{"compound": "Sn5PbAs6", "space_group": "Cm", "method": "DFT (LDA)", "calculated band gap [eV]": 0.00}
{"compound": "TlYGeCl6", "space_group": "P312", "method": "DFT (LDA)", "calculated band gap [eV]": 3.38}
{"compound": "ordered Cd0.75Zn0.25S", "space_group": "P-43m", "system": "P = 3 GPa", "method": "DFT-r2SCAN", "calculated band gap [eV]": 1.85}
{"compound": "Al2GaBAs4", "space_group": "P3m1", "method": "r²SCAN50", "calculated band gap [eV]": 2.91}
{"compound": "InGeSb2", "space_group": "R-3m", "method": "LAK", "calculated band gap [eV]": 0.00}
{"compound": "LuTaO4 (lutetium tantalate)", "space_group": "P2/c", "method": "HSE03", "calculated band gap [eV]": 5.81}
{"compound": "SnHfS2Te2", "space_group": "P-3m1", "method": "vdW-DF3-opt1", "calculated band gap [eV]": 0.00}
{"compound": "CuIrMo3Ti3", "space_group": "R3", "method": "DFT-HSE06", "calculated band gap [eV]": 0.00}
{"compound": "ZnBeSTe", "space_group": "R3m", "system": "uniaxial [0001] strain of -0.8%", "method": "GLLB-SC", "calculated band gap [eV]": 1.95}
{"compound": "SiO2 (silicon dioxide)", "space_group": "C2", "system": "uniaxial [100] strain of -1.5%", "observed": "unstrained SiO2 (amorphous): band gap 8.8 eV (photoconductivity threshold taken as the gap)", "method": "DFT-HSE06", "calculated band gap [eV]": 7.56}
{"compound": "PtSnTiSe6", "space_group": "P312", "system": "P = 1.5 GPa", "method": "optB88-vdW", "calculated band gap [eV]": 0.00}
{"compound": "Li2SiSSe2", "space_group": "Imm2", "method": "LC-ωPBE", "calculated band gap [eV]": 6.33}
{"compound": "AsSeBr", "space_group": "P3m1", "method": "r²SCAN0", "calculated band gap [eV]": 2.18}
{"compound": "Sc2YLi3S3Te3", "space_group": "P31m", "method": "DD-r²SCANH", "calculated band gap [eV]": 2.41}
{"compound": "Pb3ZnSTe3", "space_group": "R3m", "system": "on the lattice of Pb3CdSTe3", "method": "DFT-HSE06", "remark": "doubtful: a control may not isolate what it is meant to, or may not be quite as described", "calculated band gap [eV]": 0.70}
{"compound": "MoW2S3Se3", "space_group": "Cm", "method": "evGW@r²SCAN", "calculated band gap [eV]": 1.50}
{"compound": "β-NaS", "space_group": "P63/mmc", "system": "+1% biaxial strain in the (0001) plane", "method": "GW (G0W0@PBE)", "calculated band gap [eV]": 3.01}
{"compound": "VGaBa2O6", "space_group": "Fm-3m", "method": "DFT-PBEsol", "calculated band gap [eV]": 1.55}
{"compound": "RhAgK2H6", "space_group": "P-3m1", "system": "constrained to the Rb2AgRhH6 lattice", "method": "evGW0@r²SCAN", "calculated band gap [eV]": 4.48}
{"compound": "MoWV2Ta2", "space_group": "P4mm", "system": "constrained to the Ta2V2WCr lattice", "method": "DFT-r2SCAN", "calculated band gap [eV]": 0.00}
{"compound": "ZnCa3O4", "space_group": "Cmmm", "system": "uniaxial [001] strain of -1.6%", "method": "DFT-HSE06", "calculated band gap [eV]": 4.62}
{"compound": "SnZnCs2Cl6", "space_group": "Fm-3m", "method": "DFT-HSE06", "calculated band gap [eV]": 2.74}
{"compound": "CsRbZn2As2", "space_group": "P-3m1", "method": "PBEsol+D3(BJ)", "calculated band gap [eV]": 0.50}
{"compound": "Li4RbCsP2", "space_group": "Pmm2", "method": "DFT-r2SCAN", "calculated band gap [eV]": 1.21}
{"compound": "Ta2Nb2AsSb3", "space_group": "Pmm2", "method": "HSEsol", "calculated band gap [eV]": 0.00}
{"compound": "Ge13C", "space_group": "I-4m2", "system": "-1% biaxial strain in the (001) plane", "method": "DFT-r2SCAN", "calculated band gap [eV]": 0.00}
{"compound": "ordered Mg0.75Hg0.25Te", "space_group": "P-43m", "system": "P = 2 GPa", "method": "B1WC", "calculated band gap [eV]": 2.13}
{"compound": "MgSe (magnesium selenide)", "space_group": "Pmmn", "observed": "MgSe (zincblende, F-43m): band gap 4.0 eV", "method": "M06-SX", "calculated band gap [eV]": 3.77}
{"compound": "Al4PdNiRu4", "space_group": "Amm2", "method": "MS-PBEl", "calculated band gap [eV]": 0.00}
{"compound": "PbMgNa2Se4", "space_group": "I-4", "system": "P = 1 GPa", "method": "DFT-HSE06", "calculated band gap [eV]": 2.00}
{"compound": "SnAu2Mg", "space_group": "Fm-3m", "method": "DFT-HSE06", "calculated band gap [eV]": 0.00}
{"compound": "Ti4WPd3", "space_group": "P4/mmm", "method": "HISS", "calculated band gap [eV]": 0.00}